DFT results

## Li2Ti6O13 (C2/m, monoclinic), carbon atom occupying an oxygen lattice site (C_O), lattice site 4i, frac. coords [0.3, 0, 0.57]
r2SCAN with HSE06 band edges results
remark: further charges may be stable
(4+/2-) CTL above the VBM: 3.13 eV
(4+/2-) CTL below the CBM: 1.50 eV

## La3Cu3Sb4 (I-43d, cubic), interstitial antimony (Sb_i), growth conditions most conducive to defect formation
r2SCAN with HSE06 band edges results
midgap formation energy: 3.92 eV

## BaAgSF (P4/nmm), F on S's site, in the growth that favours it most
r2SCAN with HSE06 band edges results
remark: further charges may be stable
midgap formation energy: 1.72 eV

## Cs2Te2 (Pbam, orthorhombic), tellurium vacancy defect (Vac_Te), growth conditions most conducive to defect formation
r2SCAN+rVV10 with HSE06 band edges results
ΔE_f(q = 0) with the Fermi energy at the VBM: 0.63 eV
ΔE_f(q = -1) with the Fermi energy at the VBM: 2.04 eV
ΔE_f(q = -2) with the Fermi energy at the VBM: 3.79 eV

## 2H-WSe2, niobium atom occupying a tungsten lattice site (Nb_W), growth conditions most conducive to defect formation
r2SCAN+rVV10 with HSE06 band edges results
ΔE_f(q = 0) with the Fermi energy at the VBM: 0.31 eV
ΔE_f(q = -1) with the Fermi energy at the VBM: 0.40 eV

## Sc4Ir3Zn (R-3m, rhombohedral), (0001) surface plane, top layer a half layer of Zn, then Sc
DFT (r2SCAN) results
vertical relaxation of surface zinc (negative towards the centre of the slab): -0.33 angstrom

## M'-LuTaO4 (P2/c, monoclinic), manganese atom occupying a tantalum lattice site (Mn_Ta)
r2SCAN with HSE06 band edges results
remark: further charges may be stable
E_ZPL (hole capture, initial charge -2): 3.50 eV
relaxation energy for hole capture in charge state -2: 1.25 eV
avg. phonon energy (h⁺ capture at q = -2): 54 meV
Huang–Rhys factor (lower bound) for hole capture in the -2 charge state: 23.4
crossing-point barrier for nonradiative multiphonon hole capture by the center in charge state -2: 1.02 eV
free-to-bound emission peak (radiative hole capture, initial q = -2): 2.25 eV

## double perovskite Ba2ZnMoO6, potassium atom occupying a barium lattice site (K_Ba)
r2SCAN with HSE06 band edges results
no. of unpaired electrons for defect charge +1: 0.00
no. of unpaired electrons for defect charge 0: 1
no. of unpaired electrons for defect charge -1: 0.00

## BaAg2GeSeS3 (P1, triclinic), (10-1) surface plane, top layer a half layer of Ba, then S, from the bulk band edges
hybrid DFT (HSE06) results
E_vac − E_VBM: 3.4 eV

## MgCd4Te5 (R3m, rhombohedral), nitrogen atom occupying a tellurium lattice site (N_Te), Wyckoff 3a (0, 0, 0.35), at the chemical potential limit that most favors the defect
r2SCAN+rVV10 with HSE06 band edges results
ΔE_f(q = +1) with the Fermi energy at the VBM: 3.23 eV
ΔE_f(q = 0) with the Fermi energy at the VBM: 2.68 eV
ΔE_f(q = -1) with the Fermi energy at the VBM: 2.77 eV

## Al2Mo3O12 (Pbcn, orthorhombic), silicon atom occupying an aluminum lattice site (Si_Al)
r2SCAN with HSE06 band edges results
remark: further charges may be stable
(+/0) CTL above the VBM: 3.66 eV
(+/0) CTL below the CBM: 1.62 eV

## zinc-blende ZnTe, tungsten hopping between interstitial positions, neutral, unpaired electrons: 4
RPA+ on HSE06's orbitals results
remark: The search reached its limit of time before it had tried every likely hop, so a lower path is likelier than usual; this method missed its lab check
migration energy barrier for 3D percolation: 0.77 eV

## TaVTe4 (P2/m, monoclinic)
r2SCAN+rVV10 results
cell volume per atom: 28 Å³/atom

## GaVO4 (Cmcm), interstitial Ga
hybrid DFT (HSE06) results
remark: further charges may be stable
(0/-) CTL above the VBM: 4.12 eV
(0/-) CTL below the CBM: 0.65 eV

## BiV0.75As0.25O4 (I41/a), random alloy
DFT (r2SCAN) results
average first-neighbour V–O interatomic distance: 1.72 angstrom
average first-neighbour As–O interatomic distance: 1.70 angstrom

## Cs2PtCl4 (P4/mmm, tetragonal), (100) surface plane, top layer a half layer of Cs, then 2 Cl, from the bulk band edges
r2SCAN+rVV10 results
electron affinity (EA): 2.0 eV

## CdInAsS (R3m, rhombohedral), neutral indium vacancy defect (Vac_In), indium-rich environment
r2SCAN+rVV10 results
unrelaxed E_form: 4.66 eV

## NaSmSe2 (R-3m, rhombohedral), terbium atom occupying a sodium lattice site (Tb_Na), growth conditions most conducive to defect formation
r2SCAN+rVV10 with HSE06 band edges results
remark: further charges may be stable
ΔE_f(q = +2) with the Fermi energy at the VBM: -3.98 eV
ΔE_f(q = +1) with the Fermi energy at the VBM: -1.58 eV
ΔE_f(q = 0) with the Fermi energy at the VBM: 0.92 eV

## YNiCu4 (P-6m2, hexagonal), (10-11) surface plane, top layer a half layer of Cu, then YCu2 and, on the other side, top layer a half layer of Cu, then Cu and Ni
DFT (r2SCAN) results
average surface energy: 1.72 J m⁻²
mean direction-averaged surface stress (tensile positive): 1.4 N/m

## stannite Cu2ZnSiS4 (I-42m, tetragonal), aluminum atom occupying a zinc lattice site (Al_Zn), growth conditions most conducive to defect formation
r2SCAN with HSE06 band edges results
ΔE_f(q = +1) with the Fermi energy at the VBM: -0.33 eV
ΔE_f(q = 0) with the Fermi energy at the VBM: 1.96 eV
ΔE_f(q = -1) with the Fermi energy at the VBM: 4.38 eV

## Ca2ScMoO6 (P21/c), (10-1) surface, ending in O over O and O
r2SCAN+U results
calculated band gap energy at the crystal face: 0.76 eV

## Cd3ZnTe4 (P-43m, cubic), zinc on the cadmium site (Zn_Cd), growth conditions most conducive to defect formation
r2SCAN+rVV10 with HSE06 band edges results
ΔE_f(q = 0) with the Fermi energy at the VBM: 0.04 eV

## Ba2TiNbO6 (Fm-3m, cubic), (100) surface plane, top layer Ba2O2, then TiNbO4 and, on the other side, top layer TiNbO4, then Ba2O2
DFT (r2SCAN) results
average surface energy: 1.21 J m⁻²
mean direction-averaged surface stress (tensile positive): 2.4 N/m

## monoclinic HfO2, defect pair of a carbon atom occupying an oxygen lattice site and a lanthanum atom occupying a hafnium lattice site (C_O–La_Hf)
PBE0 results
E_bind (energy released on pairing) for C_O^4+ + La_Hf^- -> (C_O-La_Hf)^3+: 1.77 eV
E_bind (energy released on pairing) for C_O^3+ + La_Hf^- -> (C_O-La_Hf)^2+: 1.35 eV
E_bind (energy released on pairing) for C_O^+ + La_Hf^- -> (C_O-La_Hf)^0: 0.95 eV
E_bind (energy released on pairing) for C_O^0 + La_Hf^- -> (C_O-La_Hf)^-: 0.82 eV
E_bind (energy released on pairing) for C_O^- + La_Hf^- -> (C_O-La_Hf)^2-: -0.01 eV
E_bind (energy released on pairing) for C_O^2- + La_Hf^- -> (C_O-La_Hf)^3-: -0.92 eV